First-principles data

compound; symmetry; method; result
orthorhombic Ho₃WB₇; #63; r2SCAN meta-GGA; "bare Drude plasma energy 1.65 eV; smallest eigenvalue of the unscreened plasma frequency tensor 1.48 eV; lowest volume plasmon energy E_p 19.34 eV; solar absorptance α_s (opaque) 53 %; visible light transmittance of a 10 nm film 31 %; hyperbolic bandwidth 0.00 eV"
monoclinic Y₂MoCoSi₂C; #8; r2SCAN meta-GGA; "bare Drude plasma energy 2.40 eV; smallest eigenvalue of the unscreened plasma frequency tensor 2.25 eV; lowest volume plasmon energy E_p 16.90 eV; solar absorptance α_s (opaque) 50 %; visible light transmittance of a 10 nm film 26 %; hyperbolic bandwidth 0.00 eV"
Sc3Ag2; I4/mmm; r2SCAN meta-GGA; "bare Drude plasma energy 3.40 eV; smallest eigenvalue of the unscreened plasma frequency tensor 1.57 eV; lowest volume plasmon energy E_p 11.39 eV; quasi-static Q_LSPR (−ε_1/ε_2) at 633 nm 0.13; solar absorptance α_s (opaque) 43 %; visible light transmittance of a 10 nm film 37 %"
V4AuInC2; P-6m2; r2SCAN meta-GGA; "bare Drude plasma energy 3.21 eV; smallest eigenvalue of the unscreened plasma frequency tensor 2.72 eV; lowest volume plasmon energy E_p 12.37 eV; quasi-static Q_LSPR (−ε_1/ε_2) at 633 nm 0.03; solar absorptance α_s (opaque) 42 %; visible light transmittance of a 10 nm film 19 %"
Y3Cu2Ge4; C2/m; r2SCAN meta-GGA; "bare Drude plasma energy 3.28 eV; smallest eigenvalue of the unscreened plasma frequency tensor 2.31 eV; lowest volume plasmon energy E_p 15.05 eV; solar absorptance α_s (opaque) 49 %; visible light transmittance of a 10 nm film 27 %; hyperbolic bandwidth 0.00 eV"
hexagonal SrRh₆Si₄; #187; r2SCAN meta-GGA; "bare Drude plasma energy 3.32 eV; smallest eigenvalue of the unscreened plasma frequency tensor 3.26 eV; lowest volume plasmon energy E_p 18.41 eV; solar absorptance α_s (opaque) 45 %; visible light transmittance of a 10 nm film 21 %; hyperbolic bandwidth 0.00 eV"
tetragonal Ca₂Ir₄Ga₃Ge; #115; r2SCAN meta-GGA; "bare Drude plasma energy 3.96 eV; smallest eigenvalue of the unscreened plasma frequency tensor 2.63 eV; lowest volume plasmon energy E_p 13.83 eV; quasi-static Q_LSPR (−ε_1/ε_2) at 633 nm 0.10; solar absorptance α_s (opaque) 40 %; visible light transmittance of a 10 nm film 21 %"
tetragonal Pd₃AgZn₁₂; #123; r2SCAN meta-GGA; "bare Drude plasma energy 8.31 eV; smallest eigenvalue of the unscreened plasma frequency tensor 8.03 eV; lowest volume plasmon energy E_p 12.93 eV; quasi-static Q_LSPR (−ε_1/ε_2) at 633 nm 0.95; solar absorptance α_s (opaque) 21 %; visible light transmittance of a 10 nm film 29 %"
orthorhombic Sr₂Pt₆GeP; #59; r2SCAN meta-GGA; "bare Drude plasma energy 3.38 eV; smallest eigenvalue of the unscreened plasma frequency tensor 3.05 eV; lowest volume plasmon energy E_p 12.04 eV; solar absorptance α_s (opaque) 41 %; visible light transmittance of a 10 nm film 27 %; hyperbolic bandwidth 0.00 eV"
Sr2Pd4AlGe3; P-4m2; r2SCAN meta-GGA; "bare Drude plasma energy 4.77 eV; smallest eigenvalue of the unscreened plasma frequency tensor 3.65 eV; lowest volume plasmon energy E_p 13.03 eV; quasi-static Q_LSPR (−ε_1/ε_2) at 633 nm 0.91; solar absorptance α_s (opaque) 32 %; visible light transmittance of a 10 nm film 40 %"
orthorhombic CaScSn₂; #38; r2SCAN meta-GGA; "bare Drude plasma energy 3.30 eV; smallest eigenvalue of the unscreened plasma frequency tensor 2.08 eV; lowest volume plasmon energy E_p 13.15 eV; solar absorptance α_s (opaque) 52 %; visible light transmittance of a 10 nm film 25 %; hyperbolic bandwidth 0.00 eV"
tetragonal MgHfGa₆; #123; r2SCAN meta-GGA; "bare Drude plasma energy 6.25 eV; smallest eigenvalue of the unscreened plasma frequency tensor 6.18 eV; lowest volume plasmon energy E_p 14.45 eV; quasi-static Q_LSPR (−ε_1/ε_2) at 633 nm 0.65; solar absorptance α_s (opaque) 24 %; visible light transmittance of a 10 nm film 12 %"